1. Zr3NbGa2C2 (space group P3m1, trigonal), neutral C-site vacancy (V_C) (next to 6 Zr), 32 atoms per supercell: r²SCAN DOS within ~0.4 eV of E_F 0.400 states/eV per atom
2. HfZrZn4 (space group F-43m, cubic), neutral Zn-site vacancy (V_Zn), 24 atoms per supercell: HISS DOS within ~0.4 eV of E_F 0.742 states/eV per atom